Calculated properties

At the r²SCAN level, Co2FeAl (Fm-3m) (-2% biaxial strain in the (001) plane) shows a frequency of the lowest Γ-point optical mode (negative values denote imaginary frequencies) of 255.7 1/cm. According to r²SCAN, PbLa2TiO6 (P21/c) has a calculated band-gap energy of 2.20 eV. According to r²SCAN, CuPtNb (#187) has a bulk resistivity × MFP, basal plane of 9.118 10⁻¹⁶ Ω m² and a (ρλ)_c of 6.025 10⁻¹⁶ Ω m². At the r²SCAN level, Al3Ga4N5As2 (#8) shows an average distance from As to its 4 nearest neighbors of 2.404 Å.